Sc₄C₂Bi [R3̄m], Pb at the Bi position, 1 in every 4 substituted
functional: N12
density of states within about 0.4 eV of the Fermi energy: 0.612 states/eV per atom

Cu₃Zn [C2/m], neutral Cu vacancy (site 2 of 3), calculated in a cell of 32 atoms
functional: HSE06 hybrid DFT
density of states within about 0.4 eV of the Fermi energy: 0.203 states/eV per atom